Calculated properties

Within r2SCAN+rVV10, initially clean a-HfO2 with substitutional S_O at an areal density of 0.8 nm⁻² (1.20 nm² cell) (remark: one patch of a glass that a learned potential made) is found to have a mean Bader charge before the modification (surface Hf bonded to 1 S of the added atoms) of 2.66 e, a mean Bader charge after the modification (surface Hf bonded to 1 S of the added atoms) of 2.60 e, a mean length of the intact back bonds to O before the modification (surface Hf bonded to 1 S of the added atoms) of 2.123 Å and a mean length of the intact back bonds to O after the modification (surface Hf bonded to 1 S of the added atoms) of 2.141 Å.
Within B3LYP-D4/C-PCM, the first intermediate in the NH3-assisted hydrolysis of the Si-N bond of the silicon nitride cluster model Si(NHSiH3)2F-NHSiH3 in aqueous solution (3 further explicit waters, etchant at 1 mol/L, associative path; at this point: adduct) is found to have a Si-N distance (bond to the leaving group) of 1.772 Å, a Si-O distance (new bond) of 1.795 Å and an angle between the new bond and the bond to the leaving group of 93 degrees.
Within rev-vdW-DF2//r2SCAN+rVV10, the reaction GeH2* → Ge* + H2(g) (elimination from an adsorbed fragment; the group's H leaves with one of its own H atoms) bridging neighbouring atoms of two dimers in one row (Si and Si) on otherwise H-terminated Si(001)-(2×1) (2.36 nm² cell) (remark: not checked against measurements) is found to have an activation barrier of 1.49 eV and a reverse barrier (from the adsorbed products) of 1.06 eV.
SiCl4 adsorbed on amorphous Si3N4 with 4.3 NH2 and 4.3 NH per nm² (1.16 nm² cell) was studied in transition-state theory on optB88-vdW//r2SCAN+rVV10 (remark: not checked against measurements; includes a surface proton's move; one patch of a glass that a learned potential made; the slab has a lower form), where its Arrhenius activation energy of molecular desorption (250 °C) equals 1.02 eV, its log10 of the rate constant of molecular desorption in s⁻¹ (150 °C) equals 4.7, its log10 of the rate constant of molecular desorption in s⁻¹ (250 °C) equals 7.1, its log10 of the rate constant of molecular desorption in s⁻¹ (350 °C) equals 8.6 and its log10 of the rate constant of molecular desorption in s⁻¹ (450 °C) equals 9.8.
HCl-covered GaN(10-10) (1.0 HCl/nm², initially bare) (0.99 nm² cell) was studied in RPBE//r2SCAN+rVV10, where its shift of the vacuum level from the unmodified surface (against the potential deep in the slab) equals 0.47 eV.
Si dangling-bond defect backed by Ge, O and Si, one each, near the interface of HfO2/SiO2 on Si0.75Ge0.25(001) strained to Si (0.6 Å into the Si0.75Ge0.25 from interface 1, the upper (001) face of Si0.75Ge0.25 against SiO2, total charge 0, reaction: Si-H + H2O → Si-OH + H2) was studied in HSE06 hybrid DFT (remark: one path at one site in one model; the products have a lower arrangement; not checked against measurements), where its energy of the final state relative to the neutral passivated site alone and H2O in the gas equals 0.39 eV.
An O atom (bonded to 4 In at 2.11 to 2.21 Å) in amorphous In-Ga-Zn oxide (In:Ga:Zn = 4:1:1) (defect-free, quenched sample 1) was studied in r2SCAN with semicore states (remark: such values missed their lab check; a learned potential made the glass), where its quadrupole coupling C_Q of ¹⁷O equals -1.53 MHz.
the gas-phase dissociative ionization e⁻ + RuO2(OH)2 → RuO2(OH)⁺ + OH + 2 e⁻ was studied in B2GP-PLYP-D3(BJ)//ωB97X-D3(BJ) (remark: not checked against measurements), where its thermochemical threshold energy at 0 K equals 12.56 eV.